Relaxed structures from a DFT study of Ca on Al's site next to interstitial H in AlN (P63mc)

They can include metastable forms, forms that only their symmetry keeps from distorting, and reference structures, such as a clean host or a free molecule. Many lattices were held, and may come from another functional. Learned potentials proposed many of the starting structures, and made any amorphous part.

A supercell with the defect (79 Al, 1 Ca, 1 H and 80 N atoms, charge -1, net moment 1 μB), relaxed in HSE06:
161
Lattice="-12.4285 0 0 6.2142 -5.3817 9.9579 -1.5536 13.4542 0" pbc="T T T"
Al -12.426 1.793 0.002
Al -12.425 7.181 0.001
Al -10.876 9.869 0
Al -1.551 9.864 0.001
Al -6.224 1.802 0.056
Al -3.095 1.802 0.056
Al -6.213 12.541 0.057
N -10.873 -0.893 1.888
N -7.761 -0.895 1.896
N -1.56 -0.893 1.893
N -9.323 1.793 1.899
N -3.074 1.816 1.95
N 0.006 1.794 1.903
N -10.874 4.474 1.883
N -7.772 4.493 1.898
N -4.661 4.485 1.902
N -1.546 4.487 1.893
N -9.319 7.171 1.879
N -6.215 7.173 1.896
N -3.11 7.169 1.885
N 0.003 7.181 1.9
N -10.878 9.866 1.899
N -7.765 9.862 1.886
N -4.661 9.861 1.891
N -1.556 9.868 1.897
N -4.66 -0.938 1.952
N -6.247 1.816 1.951
Al -4.66 0.897 2.433
Al -10.872 0.897 2.49
Al -7.777 0.896 2.505
Al -1.544 0.898 2.504
Al -9.32 3.586 2.485
Al -6.221 3.601 2.505
Al -3.101 3.601 2.503
Al 0.002 3.588 2.488
Al -10.867 6.269 2.465
Al -7.772 6.283 2.491
Al -4.661 6.279 2.488
Al -1.555 6.278 2.477
Al -9.315 8.963 2.466
Al -6.215 8.969 2.485
Al -3.113 8.961 2.473
Al -0.005 8.975 2.507
Al -7.774 11.647 2.505
Al -4.653 11.648 2.505
Al -10.873 11.667 2.478
Al -1.555 11.671 2.472
N 1.578 6.243 4.34
N -9.287 8.963 4.342
N -9.321 -1.776 4.361
N -6.221 -1.799 4.401
N -3.099 -1.799 4.401
N -0.005 -1.76 4.354
N -7.77 0.895 4.397
N -4.662 0.897 4.368
N -1.551 0.902 4.397
N 1.556 0.9 4.39
N -9.313 3.578 4.384
N -6.214 3.6 4.4
N -3.112 3.597 4.396
N 0 3.587 4.389
N -7.772 6.281 4.392
N -4.663 6.282 4.388
N -1.568 6.268 4.359
N -6.213 8.967 4.379
N -3.134 8.957 4.354
N -0.031 8.986 4.41
Al -7.771 -0.898 4.987
Al -4.662 -0.893 4.965
Al -1.554 -0.889 4.987
Al 1.554 -0.902 4.971
Al -9.318 1.789 4.982
Al -6.209 1.795 4.962
Al -3.116 1.795 4.963
Al 0.001 1.793 4.981
Al -7.771 4.489 4.98
Al -4.66 4.493 4.982
Al -1.555 4.486 4.983
Al 1.561 4.472 4.976
Al 0.017 7.128 4.956
Al -9.34 7.184 4.978
Al -6.217 7.177 4.976
Al -3.101 7.178 4.97
Al -7.762 9.861 4.981
Al -4.665 9.86 4.983
Al -1.613 9.903 4.952
Al 1.599 9.876 4.959
H 1.463 8.122 5.911
N -0.249 -3.437 6.776
N 3.375 -3.421 6.791
N -0.005 6.847 6.786
N -6.161 -3.591 6.877
N -3.153 -3.588 6.878
N -4.663 -0.892 6.87
N 1.552 -0.899 6.878
N -7.732 -0.844 6.883
N -1.586 -0.842 6.88
N -6.203 1.811 6.87
N -3.126 1.794 6.87
N 0.002 1.789 6.878
N 3.117 1.78 6.882
N -1.584 4.423 6.88
N 1.59 4.418 6.874
N -7.762 4.478 6.881
N -4.662 4.492 6.881
N -9.302 7.161 6.9
N -6.209 7.168 6.88
N -3.102 7.178 6.878
Ca -0.002 8.964 7.43
Al -6.209 -1.796 7.454
Al -3.111 -1.791 7.454
Al -0.048 -1.758 7.457
Al 3.151 -1.742 7.466
Al -7.746 0.918 7.468
Al -4.666 0.893 7.458
Al -1.568 0.922 7.463
Al 1.554 0.893 7.464
Al -6.207 3.593 7.463
Al -3.129 3.569 7.467
Al 0.003 3.581 7.458
Al 3.126 3.563 7.472
Al -1.573 6.211 7.463
Al 1.567 6.204 7.463
Al -7.755 6.268 7.474
Al -4.653 6.283 7.467
Al -9.264 8.992 7.466
Al -6.21 8.961 7.476
Al -3.151 8.997 7.456
N -4.659 -4.488 9.374
N -1.553 -4.48 9.369
N 4.665 -4.481 9.374
N -6.213 -1.798 9.36
N -3.106 -1.795 9.361
N -0.005 -1.791 9.371
N 3.111 -1.788 9.374
N -4.664 0.895 9.363
N -1.555 0.904 9.364
N 1.553 0.895 9.365
N 4.668 0.904 9.37
N -6.212 3.591 9.364
N -3.114 3.585 9.368
N 0.002 3.585 9.361
N 3.114 3.582 9.371
N -7.764 6.276 9.373
N -4.656 6.28 9.368
N -1.553 6.273 9.369
N 1.553 6.27 9.369
N 1.555 -4.486 9.666
Al -4.661 -0.903 9.944
Al -3.109 1.791 9.948
Al -1.553 4.481 9.95
Al 3.101 7.178 9.95
Al -3.105 -3.588 9.956
Al -1.556 -0.893 9.953
Al 1.552 -0.902 9.956
Al 4.667 -0.895 9.953
Al 0 1.793 9.953
Al 3.107 1.787 9.951
Al 1.555 4.48 9.954
Al -6.211 7.176 9.955
Al -3.098 7.181 9.953
